First-principles data

[rev-vdW-DF2] atomic C(ads) layer on ZrSi2(021) (Si-term., c < a < b), 0.92 nm² of surface per periodic cell (remark: the surface itself rearranges; lies above a mixture of thinner and denser layers in rev-vdW-DF2): φ (coverage 6.6 nm⁻²) = 4.82 eV, mean Bader partial charge summed over each adsorbate, at 6.6 adsorbates per square nanometer = -2.17 e
[LAK on r2SCAN geometries] amorphous In-Ga-Zn-O (In:Ga:Zn = 3:1:2), In atom (bonded to 5 O at 2.04 to 2.35 Å), melt-quench model no. 4, without defects (remark: such values missed their lab check, which had only other elements; a learned potential made the glass): ¹¹⁵In C_Q = 400 MHz
[RPBE//rev-vdW-DF2] decomposition of surface-bound CH3CC to surface-bound CH2CC and hydrogen adatom on Ru(10-15) (remark: not checked against measurements): reaction energy for separately adsorbed reactants and products = -0.07 eV
[r2SCAN ΔSCF on r2SCAN+rVV10 geometries] silicon (100) surface (2×1) whose dimers each carry one hydrogen atom and one OH group, with all the groups on the same side of the row, C atom (bonded to H, O and 2 C) of intact adsorbed AlMe2(OiPr), at a coverage of 0.85/nm² (remark: its lab check passed, but had no case like this): C 1s core-electron binding energy (CEBE) from the adsorbate-free substrate's vacuum level on a scale anchored to one measured line = 290.44 eV
[HSE06 on r2SCAN geometries] reduced-density amorphous InGaZnO4 (ρ = 4.75 g cm⁻³), In atom (with a share of the trapped electrons; neighbours O at 2.12, 2.17, 2.20 and 2.57 Å; nearest metal Ga at 2.95 Å; 1.68 Å from the defect) at an O vacancy (charge 0; the missing O was bonded to 1 In, 1 Ga and 1 Zn; nearest metals In at 1.7 Å, Ga at 1.7 Å, Zn at 2.4 Å, Ga at 3.0 Å and Zn at 3.7 Å) (remark: such values missed their lab check, which had only other elements; a learned potential made the glass): ¹¹⁵In C_Q = -267 MHz, asymmetry η_Q of the quadrupole coupling tensor = 0.32
[r2SCAN meta-GGA] amorphous In-Ga-Zn-O (In:Ga:Zn = 3:2:1), O atom (bonded to 3 In and 1 Ga; 3.27 Å from the defect) at interstitial H (charge -1; as H on metal; nearest metals Ga at 1.6 Å, In at 2.5 Å, In at 2.7 Å, Ga at 3.2 Å and Ga at 3.3 Å) (remark: such values missed their lab check; a learned potential made the glass; usually not the lowest form at this charge; includes a lasting rearrangement of the glass; the sign means little, as η is near 1): ¹⁷O quadrupolar coupling constant C_Q = 2.01 MHz, asymmetry η_Q of the quadrupole coupling tensor = 0.96
[HSE06 + Boltzmann transport with a constant mean free path] Ru4Al3B2 (ruthenium aluminum boride) (space group P4/mmm), at the r2SCAN equilibrium geometry (remark: not checked against measurements): three-axis average of the transverse orbital MR at a field-mean free path product of 100 T nm = 2.6 %, three-axis average of the transverse orbital MR at a field-mean free path product of 1000 T nm = 61 %, ordinary (orbital) longitudinal magnetoresistance averaged over three axes at a field–mean-free-path product of 100 T nm = 0.78 %, ordinary (orbital) longitudinal magnetoresistance averaged over three axes at a field–mean-free-path product of 1000 T nm = 12 %
[transition-state theory on r2SCAN+rVV10] hydroxylated monoclinic ZrO2 (-111) surface with a bridging OH density of 4.5 nm⁻², reaction C3H9OSi* + H2O → C3H10OSi + OH* at a full inhibitor layer of (dimethylamino)trimethylsilane (bound by SiMe3(NMe2) + H* → SiC3H9* + C2H7N; 3.0 per nm²), 1.33 nm² supercell, gas pressure 10 Pa (remark: this method missed its lab check on layers' densities and losses): E_a,des of the gaseous product at 250 °C (Arrhenius) = 0.74 eV, log10 of the prefactor of desorption of the gaseous product in s⁻¹ at 250 °C = 19.6, log10 k_des (k_des in s⁻¹) for the gaseous product at 250 °C = 12.5
[PBE0-D3(BJ)//ωB97X-D3(BJ)] gas-phase dissociative electron attachment e⁻ + iPrOH → CH3CH(CH2)OH + H⁻, parent molecule: isopropanol (remark: not checked against measurements): thermochemical threshold at 0 K = 3.60 eV
[HSE06 on r2SCAN+rVV10 geometries] Y,Ti-codoped m-ZrO2 (P21/c), 12.5% Y and 6.25% Ti per cation site, compensating V_O on 3.12% of O sites, fully relaxed, single Zr26Y4Ti2O62 SQS (remark: not checked against measurements; the polar phase is strongly distorted): highest occupied level relative to that of the polar Pca2_1 phase, aligned at the anions = -0.04 eV, conduction-band offset relative to the polar Pca21 phase (anion-aligned) = 0.01 eV
[HSE06 hybrid DFT] interstitial H in amorphous In-Ga-Zn oxide (In:Ga:Zn = 2:1:3), mean over 3 sites with 3 Zn around the site (remark: a learned potential made the glass; probably too shallow; leaves out levels buried in the valence band): E_KS − E_CBM for the occupied H level, q = -1 = -1.56 eV
[r2SCAN+rVV10] single W atom on freestanding monolayer h-BN with one B vacancy, at the first-order saddle point of the penetration path: deformation energy of the sheet = 1.19 eV